Computed values

rhombohedral Cd2HgBe2S5 (space group R3m) by SevenNet-0+D3(BJ) (machine-learned potential) => formation enthalpy -0.59 eV/atom
trigonal In3GaP2As2 (space group P3m1) by hybrid DFT (HSE06) (remark: doubtful: it includes the strain energy of another functional's geometry) => formation enthalpy -0.35 eV/atom
tetragonal PtNi2Si (space group I4/mcm) by r²SCAN-L (remark: doubtful: it includes the strain energy of another functional's geometry) => formation enthalpy -0.42 eV/atom
tetragonal dibarium silicate (space group I4/mmm) by DFT (PBEsol) (remark: doubtful: two programs disagree under PBEsol) => formation enthalpy -2.79 eV/atom; vs experiment: Ba2SiO4 (Pnma): formation enthalpy = -2287.8 kJ/mol, or -3.3874 eV/atom (298 K)
tetragonal ZrSc3In2Al2 (space group I4mm) by DFT (r2SCAN) => formation enthalpy -0.49 eV/atom
monoclinic Fr2Ag5AuS4 (space group C2/m) by DFT (PBEsol) => formation enthalpy -0.42 eV/atom
tetragonal BaAu2Zn2 (space group I4/mmm) by WC (remark: doubtful: it includes the strain energy of another functional's geometry) => formation enthalpy -0.49 eV/atom
hexagonal Ti3Hf (space group P6_3/mmc) by MS-PBEl => formation enthalpy 0.01 eV/atom
trigonal Y2ZrCu3 (space group P-3m1) by N12 => formation enthalpy -0.08 eV/atom
NaAsSe3 (space group C2/m) by SCAN (remark: doubtful: it includes the strain energy of another functional's geometry) => formation enthalpy -0.42 eV/atom
rhombohedral B3Al2N3P2 (space group R3m) by r²SCAN+SOC => formation enthalpy -0.44 eV/atom
MgCd4Te5 (space group I-4m2) by optB86b-vdW => formation enthalpy -0.47 eV/atom